DFT results

r2SCAN run on Hf2MoSi2 (P4/mbm), (100) surface, 6.6 Å film finished: ⟨dNN⟩ = 2.558 Å, slab thickness d between the centres of the outermost atoms = 5.267 Å, shortest interatomic contact = 2.443 Å
r2SCAN run on CrZn₄ (#87), (110)-oriented surface, 8.4 Å thick film finished: ⟨dNN⟩ = 2.584 Å, slab thickness d between the centres of the outermost atoms = 7.188 Å, shortest interatomic contact = 2.558 Å
r2SCAN run on SrPt₂CuGa (#119), (100)-oriented surface, 6.3 Å thick film finished: ⟨dNN⟩ = 2.612 Å, slab thickness d between the centres of the outermost atoms = 4.407 Å, shortest interatomic contact = 2.451 Å
r2SCAN run on WPt₃Cu₂ (#123), (110)-oriented surface, 3.9 Å thick film finished: ⟨dNN⟩ = 2.580 Å, slab thickness d between the centres of the outermost atoms = 1.997 Å, shortest interatomic contact = 2.552 Å
PBEsol run on Hf₂ZnIn, slab model of the (110) surface, roughly 8 Å in thickness, outermost In sites occupied by Al finished: ⟨dNN⟩ = 2.834 Å, geometric thickness (center to center of the outermost atoms) = 6.273 Å, minimum distance d_min from a substitution site to any atom in the rest of the slab = 2.910 Å
r2SCAN run on Ge₃C₂ (#44), (110)-oriented surface, 4.9 Å thick film finished: ⟨dNN⟩ = 1.994 Å, slab thickness d between the centres of the outermost atoms = 5.135 Å, shortest interatomic contact = 1.928 Å
r2SCAN run on MgSc₄Al₅ (#123), (101)-oriented surface, 12.5 Å thick film finished: ⟨dNN⟩ = 2.889 Å, slab thickness d between the centres of the outermost atoms = 12.20 Å, shortest interatomic contact = 2.789 Å
r2SCAN run on Nb2Ru3In (P4/mmm), (110) surface, 6.7 Å film finished: ⟨dNN⟩ = 2.626 Å, slab thickness d between the centres of the outermost atoms = 5.344 Å, shortest interatomic contact = 2.540 Å
r2SCAN run on Mg₂PtPd₃ (#65), (010)-oriented surface, 12.1 Å thick film finished: ⟨dNN⟩ = 2.719 Å, slab thickness d between the centres of the outermost atoms = 10.11 Å, shortest interatomic contact = 2.683 Å
r2SCAN run on La₂AuP₂O (#12), (110)-oriented surface, 11.9 Å thick film finished: ⟨dNN⟩ = 2.347 Å, slab thickness d between the centres of the outermost atoms = 10.71 Å, shortest interatomic contact = 2.181 Å
r2SCAN run on PdAu (#51), (100)-oriented surface, 11.7 Å thick film finished: ⟨dNN⟩ = 2.801 Å, slab thickness d between the centres of the outermost atoms = 9.458 Å, shortest interatomic contact = 2.797 Å
r2SCAN run on W₂Rh₃Zn (#123), (110)-oriented surface, 7.8 Å thick film finished: ⟨dNN⟩ = 2.598 Å, slab thickness d between the centres of the outermost atoms = 6.311 Å, shortest interatomic contact = 2.531 Å